First-principles data

| formula | symmetry | system | functional | remark | technetium-99 anisotropic hyperfine coupling b (A∥ = a + 2b) [MHz] |
|---|---|---|---|---|---|
| bixbyite indium oxide | Ia-3, cubic | Tc_In center, charge +3, spin 1/2, on the In site with 6 O at a mean 2.19 Å, about C2 symmetry, nucleus: Tc with 6 O at 1.78 to 2.18 Å, part of the defect and with the most spin | DD-PBE0 on HSE06 geometries | transition-metal guests' couplings missed their lab check; the orbital term is left out, and may be large | -135 |